Calculated properties

Crystal; Case; Functional; Remark; Result
hydroxylated monoclinic HfO2(001), with 7.6 bridging OH per nm², then modified (OH replaced by F: 0.9 per nm²); recoil ejection of Hf from the surface, kick along the outward normal to the Hf atom, which has 5 Hf-O and 1 Hf-F bonds to the surface and lies 1.75 Å below the highest atom, 1.06 nm² cell at 0 K; r2SCAN molecular dynamics; "not checked against measurements; may be off, as the trajectory didn't conserve energy well"; residual outward E_trans of escaped HfFO(OH) (est., E_recoil = 17.22 eV) 1.39 eV
slab of Si(100)-(2×1) with one NH2 and one H bonded to every dimer, NH2 lining one side of the row and H the other; etch step (*Si)2(*SiH)Si(NH2) + HF(g) + HF(g) → (*Si)(*SiH)SiF(NH2) + *SiH + HF(g) (HF breaking the Si-Si back bond, with a second HF as the proton's relay), 1.18 nm² cell; r2SCAN+rVV10; -; change in outward dipole moment per cell after the reaction step and removal of any gaseous product, relative to the surface before the step 0.04 e Å